Computed values

compound  system  method  remark  magnetic moment per dopant atom [μB]  magnetic moment of the tungsten atom [μB]  magnetic moment μNN on the neighbors of W [μB]
W-doped InGaZnO4 (R3m, 4% of In sites, 4.9×10²⁰ cm⁻³)  Ga and Zn in separate layers, periodic neutral dopants, undoped r2SCAN lattice, site symmetry 3m, no SOC  LAK on r²SCAN geometries  not checked against measurements; dopant states pin the Fermi level, so the carrier count is an estimate  2.38  1.85  0.01